Within DFT (r2SCAN), rutile SnO2 (001) in No. 136 (6.4 Å film) (remark: doubtful: it includes the strain energy of another functional's geometry) is found to have a surface energy per unit area of 2.00 J m⁻².

orthorhombic GeSnO4 (010) in No. 65 (9.8 Å film) was studied in rigid-ion Morse (force field), where its surface energy per unit area equals 1.95 J m⁻².

Within DFT (PBE), the (010) surface of PdNiGeSi in Pmn21 (16.6 Å film) (remark: doubtful: it includes the strain energy of another functional's geometry) is found to have a surface energy per unit area of 1.29 J m⁻².

orthorhombic Ga3PAsSb (100) in No. 44 (8.1 Å film) was studied in PET-OMat-S+D3(BJ) (machine-learned potential), where its surface energy per unit area equals 0.75 J m⁻².

Within DFT (PBEsol), trigonal SrCdSnH2 (11-20) in No. 156 (11.9 Å film) is found to have a surface energy per unit area of 0.61 J m⁻².

Within DFT (PBEsol), cubic NaAgO (110) in No. 216 (9.9 Å film) is found to have a surface energy per unit area of 0.20 J m⁻².

Within DFT (PBEsol), orthorhombic Cu2Al3 (001) in No. 71 (6.9 Å film) is found to have a surface energy per unit area of 1.02 J m⁻².

Within PET-OMat-S+D3(BJ) (machine-learned potential), the (11-20) surface of CaBe2As2 in P-3m1 (7.7 Å film) is found to have a surface energy per unit area of 0.99 J m⁻².

tetragonal MnFeNi (110) in No. 107 (8.6 Å film) was studied in MEAM (force field), where its surface energy per unit area equals 1.94 J m⁻².

Within MACE-MPA-0 (machine-learned potential), tetragonal HfZrO4 (110) in No. 88 (5.4 Å film) is found to have a surface energy per unit area of 1.50 J m⁻².

Ag (001) (12.2 Å film) was studied in EAM (force field), where its surface energy per unit area equals 0.98 J m⁻². In experiments on Ag (Fm-3m), the mean surface energy is 1.14 J/m².

The (010) surface of Pb2O3 in P21/c (11.5 Å film) was studied in DFT (r2SCAN) (remark: doubtful: it includes the strain energy of another functional's geometry), where its surface energy per unit area equals 0.78 J m⁻².

tetragonal CaZnBiF (100) in No. 129 (4.2 Å film) was studied in DFT (LDA), where its surface energy per unit area equals 0.52 J m⁻².

Within DFT (PBEsol), monoclinic SnSiO4 (001) in No. 4 (9.4 Å film) (remark: doubtful: it includes the strain energy of another functional's geometry) is found to have a surface energy per unit area of 0.31 J m⁻².

Within SevenNet-l3i5 (machine-learned potential), tetragonal CsSeO4 (001) in No. 141 (14.6 Å film) is found to have a surface energy per unit area of 0.08 J m⁻².

B1 ZnO (001) (17.1 Å film) was studied in rigid-ion Morse (force field), where its surface energy per unit area equals 1.01 J m⁻².